| crystal | system | method | remark | atomic s spin population ρ_s in the PAW sphere [electrons] | p-projected spin density integrated over the atomic PAW sphere [electrons] | l = 2 spin population in the atom's PAW augmentation sphere [electrons] |
|---|---|---|---|---|---|---|
| InGaZnO4 in the amorphous phase | In atom (neighbours O at 2.02, 2.10, 2.11 and 2.12 Å; nearest metal Ga at 3.15 Å; 2.68 Å from the defect) at interstitial H (charge 0; as H on metal; nearest metals Zn at 1.7 Å, In at 2.1 Å, In at 2.7 Å, In at 3.1 Å and Ga at 3.3 Å) | HSE06 on r²SCAN geometries | a learned potential made the glass; the structure isn't a minimum in HSE06; this form is never the stable one in HSE06 | -0.003 | -0.004 | -0.001 |